DFT results

Compound & Space group & Method & Enthalpy of formation [eV/atom] & lab value \\
\hline
Ag2Zr(SeO3)2F2 & Cmce & HSE06 & -1.58 & - \\
InTe & P63/mmc & r2SCAN+rVV10 & -0.44 & InTe (I4/mcm): formation enthalpy -17.2 kcal/mol (298 K) \\